r²SCAN gives InNbRh$_{2}$ (space group Fm$\bar{3}$m, No. 225) an occupation n_5p per In atom of 2.3 and a normalized first moment of the occupied In 5p projected density of states about E$_{F}$ of -3.90 eV.
r2SCAN+U+rVV10 gives TlCrGe2Cl8 (space group P-3) an occupation n_6s per Tl atom of 2.0, a band center ε_6s − E$_{VBM}$ of occupied Tl states of -3.24 eV, an occupation n_6p per Tl atom of 0.7, an occupation n_3d per Cr atom of 4.5, a band center ε_3d − E$_{VBM}$ of occupied Cr states of -2.68 eV and an occupation n_4s per Ge atom of 1.9.
r²SCAN gives BaGe(IO3)6 (space group R3) an occupation n_5p per I atom of 2.2, a band center ε_5p − E$_{VBM}$ of occupied I states of -5.07 eV, an occupation n_2p per O atom of 4.9 and a band center ε_2p − E$_{VBM}$ of occupied O states of -2.35 eV.
r²SCAN predicts that Ir2AgGa2 (space group P4/mbm) has an occupation n_4p per Ga atom of 2.2 and a normalized first moment of the occupied Ga 4p projected density of states about E$_{F}$ of -4.10 eV.
r²SCAN gives CuHfPdSc (space group F$\bar{4}$3m, No. 216) an occupation n_3d per Cu atom of 9.7 and a normalized first moment of the occupied Cu 3d projected density of states about E$_{F}$ of -3.43 eV.
r²SCAN gives Co$_{5}$Ge$_{3}$La (space group Cmcm, No. 63) an occupation n_5d per La atom of 2.2, a normalized first moment of the occupied La 5d projected density of states about E$_{F}$ of -2.69 eV, an occupation n_4f per La atom of 0.2, a normalized first moment of the occupied La 4f projected density of states about E$_{F}$ of -1.72 eV, an occupation n_3d per Co atom of 7.8 and a normalized first moment of the occupied Co 3d projected density of states about E$_{F}$ of -2.26 eV.
r2SCAN+rVV10 gives C$_{13}$H$_{17}$BrCl$_{2}$N$_{2}$OPtS (space group P$\bar{1}$, No. 2) an occupation n_2p per C atom of 2.9, a band center ε_2p − E$_{VBM}$ of occupied C states of -4.94 eV, an occupation n_2p per O atom of 4.8, a band center ε_2p − E$_{VBM}$ of occupied O states of -3.23 eV, an occupation n_3p per S atom of 2.4 and a band center ε_3p − E$_{VBM}$ of occupied S states of -6.39 eV.
r²SCAN predicts that H$_{2}$HfO$_{4}$Rb$_{2}$ (space group C2/m, No. 12) has an occupation n_1s per H atom of 0.3 and a band center ε_1s − E$_{VBM}$ of occupied H states of -5.52 eV.